DFT results

wurtz-stannite HgCu2SiS4(1 2 0) surface, outermost layer Si, subsurface CuS | r²SCAN | shift of the outer Si atoms toward the vacuum, relative to the slab midplane -0.79 angstrom
Zn3LaCa(0 0 1) surface (Cmcm), outermost layer Zn3LaCa, subsurface Zn3LaCa | r²SCAN | shift of the outer Ca atoms toward the vacuum, relative to the slab midplane -0.06 angstrom | shift of the outer La atoms toward the vacuum, relative to the slab midplane -0.15 angstrom | shift of the outer Zn atoms toward the vacuum, relative to the slab midplane -0.16 angstrom
Zr3TiN4 (R-3m), (01-12) surface, ending in half a plane of N over half a plane of Zr, half a plane of N and ZrTi | r²SCAN | shift of the outer N atoms toward the vacuum, relative to the slab midplane -0.21 angstrom
Gd2ZnO4 (C2/m), (311) surface, ending in half a plane of Gd2ZnO over half a plane of O, half a plane of O, half a plane of Gd2ZnO and Gd2ZnO | r²SCAN | shift of the outer Zn atoms toward the vacuum, relative to the slab midplane -0.38 angstrom | shift of the outer O atoms toward the vacuum, relative to the slab midplane -0.18 angstrom | shift of the outer Gd atoms toward the vacuum, relative to the slab midplane -0.28 angstrom
pyrochlore Sn2Bi2O7(1 0 0) surface, outermost layer half a layer of Bi2Sn2, subsurface O | r²SCAN | shift of the outer Bi atoms toward the vacuum, relative to the slab midplane -0.31 angstrom | shift of the outer Sn atoms toward the vacuum, relative to the slab midplane -0.88 angstrom
Nb21S8(3 1 0) surface (I4/m), outermost layer Nb, subsurface Nb and Nb | r²SCAN | shift of the outer Nb atoms toward the vacuum, relative to the slab midplane -0.12 angstrom
BeP2 (P41212), (111) surface, ending in half a plane of Be over BeP | r²SCAN | shift of the outer Be atoms toward the vacuum, relative to the slab midplane -0.67 angstrom
Na3As(10-10) surface (P63/mmc), outermost layer half a layer of Na, subsurface Na2As | r²SCAN | shift of the outer Na atoms toward the vacuum, relative to the slab midplane -0.07 angstrom
Sn2Cr(0 1 1) surface (Fddd), outermost layer Sn, subsurface Cr | r²SCAN | shift of the outer Sn atoms toward the vacuum, relative to the slab midplane -0.09 angstrom
Ag3AsSe4(0 0 1) surface (I-42m), outermost layer half a layer of Ag, subsurface 2 Se | r2SCAN+rVV10 | shift of the outer Ag atoms toward the vacuum, relative to the slab midplane -1.27 angstrom
In2ZnZr3(1 0 3) surface (P4/mmm), outermost layer Zr, subsurface ZrZnIn2 | r²SCAN | shift of the outer Zr atoms toward the vacuum, relative to the slab midplane -0.12 angstrom
SbO5As(0 1 0) surface (P212121), outermost layer O, subsurface OAs, half a layer of O, O, Sb, O and O | r²SCAN | shift of the outer O atoms toward the vacuum, relative to the slab midplane 0.24 angstrom
AuSrBaO3(1 0 0) surface (C2/m), outermost layer 2 O, subsurface BaSr | r²SCAN | shift of the outer O atoms toward the vacuum, relative to the slab midplane 0.00 angstrom
NaCs2C6N9(11-20) surface (P63/m), outermost layer N, subsurface N, 4 C (out of C4N4), 4 N (out of C4N4) and N | r²SCAN | shift of the outer N atoms toward the vacuum, relative to the slab midplane 0.35 angstrom
InPt4Eu(1 1 0) surface (F-43m), outermost layer half a layer of Pt, subsurface EuPt2In | r²SCAN | shift of the outer Pt atoms toward the vacuum, relative to the slab midplane -0.15 angstrom
Aurivillius-phase Ta2Bi2SrO9(1 1 0) surface (Cmc21), outermost layer BiO, subsurface O | r²SCAN | shift of the outer Bi atoms toward the vacuum, relative to the slab midplane -0.24 angstrom | shift of the outer O atoms toward the vacuum, relative to the slab midplane -0.12 angstrom
MnTe2S6(1 0 0) surface (C2/m), outermost layer S, subsurface Te | r2SCAN+rVV10 | shift of the outer S atoms toward the vacuum, relative to the slab midplane -0.09 angstrom
Bi10Se3(0001) surface (R-3m), outermost layer Bi, subsurface Bi, Bi, Bi and Se | r2SCAN+rVV10 | shift of the outer Bi atoms toward the vacuum, relative to the slab midplane 0.09 angstrom
RbCuO (I4/mmm), (110) surface, ending in 2 Rb over CuO2 | r²SCAN | shift of the outer Rb atoms toward the vacuum, relative to the slab midplane 0.07 angstrom
Ba3Pt4In4 (Immm), (001) surface, ending in half a plane of BaPt2 over Ba | r²SCAN | shift of the outer Ba atoms toward the vacuum, relative to the slab midplane -0.17 angstrom | shift of the outer Pt atoms toward the vacuum, relative to the slab midplane -0.28 angstrom
MoScBiO6(11-24) surface (P-31c), outermost layer O, subsurface O and BiScMoO2 | r²SCAN | shift of the outer O atoms toward the vacuum, relative to the slab midplane 0.63 angstrom
CrB-type YSi(1 1 0) surface, outermost layer Y, subsurface Si | r²SCAN | shift of the outer Y atoms toward the vacuum, relative to the slab midplane -0.18 angstrom
ilmenite-type VCuO3(10-11) surface (R-3), outermost layer O, subsurface Cu | r²SCAN | shift of the outer O atoms toward the vacuum, relative to the slab midplane -0.04 angstrom
Al2Pd5Y(1 0 1) surface (I4/mmm), outermost layer half a layer of Pd, subsurface Pd and Al | r²SCAN | shift of the outer Pd atoms toward the vacuum, relative to the slab midplane -0.18 angstrom